Simulation summary

| Compound | Symmetry | System | Theory | Remark | Result |
|---|---|---|---|---|---|
| ordered Hf2.5Zr0.5Co2(110) slab | P4/mmm | slab thickness = 4.4 Å | r²SCAN | - | surface energy γ 1.93 J/m2 |
| Cr2B | - | slab cut parallel to the (010) plane, thickness ≈ 7 Å, Mo substituted for the outermost Cr | r²SCAN | doubtful | DOS within ~0.2 eV of E_F 0.708 states/eV per atom; spin polarization near the Fermi level 24.33 %; largest atomic spin magnetic moment 2.015 μ_B |
| ordered Ba1.5Sr2.5CaZn | Imm2 | - | PET-OMat-S (machine-learned potential) | - | shear modulus (VRH average) 8.13 GPa; E_Hill 20.24 GPa; largest normal-mode wavenumber at the simulation cell's Brillouin-zone center 124.3 cm^-1; energy of mixing ΔE_mix (reference states: Ba4CaZn and Sr4CaZn, both in space group P4/mmm) 0.409 meV/atom; ν_H 0.245; polycrystalline P-wave velocity 2.754 km/s |
| In3Al2YTe6 | C2/m | - | GGA-PBEsol | - | DOS within ~0.4 eV of E_F 0.323 states/eV per atom |
| Sr4PbS5 | I4/mmm | (100) surface, 4.2 Å film | HISS | - | E_vac − E_VBM 5.33 eV |
| PdTi2Si2 | C2/m | As atom occupying a Si lattice site (next to 3 Pd, 1 Si and 5 Ti), 1 in every 12 substituted | SG4 | - | DOS within ~0.4 eV of E_F 0.607 states/eV per atom |
| Cu6Pt2Mn(100) slab | C2/m | slab thickness = 5.3 Å | DFT-LDA | not the ground state | work function Φ 4.52 eV |
| NiYP2 | I-4m2 | As atom occupying a P lattice site, 1 in every 18 substituted | GAM | - | DOS within ~0.4 eV of E_F 0.312 states/eV per atom |
| Pd3Au12In | P4/mmm | neutral Au vacancy (site 4 of 5), 32-atom cell | GGA-PBEsol | - | DOS within ~0.4 eV of E_F 0.345 states/eV per atom |
| ZnLaAsN | P6_3mc | neutral N-on-As antisite, 32-atom cell, μ_i = μ_i(pure element) | GGA-PBEsol | - | energy of formation 1.39 eV |
| AlCr(010) slab | Pnma | slab thickness = 4.1 Å | MGGAC | doubtful | largest atomic spin magnetic moment 3.247 μ_B |
| W2Rh3Zn | P4/mmm | (110) surface, 3.9 Å film | r²SCAN | - | mean distance to the closest neighbouring atom 2.561 Å; slab thickness d between the centres of the outermost atoms 2.145 Å; shortest interatomic distance d_min 2.535 Å |